formula	symmetry	system	functional	softest optical mode frequency at q = 0 (negative if unstable) [1/cm]
rhombohedral PbSn	R3̄m	-	MACE-MPA-0 (machine-learned potential)	33.66
cubic Cu₃HgC	Pm3̄m	ε_biax = +1.2% in the (001) plane	PBE	80.57
trigonal Ga₂AlPAs₂	P3m1	-	LDA	57.85
tetragonal Bi₂BAlO₆	P4/mmm	-	CHGNet 0.3.0 (machine-learned potential)	-838.2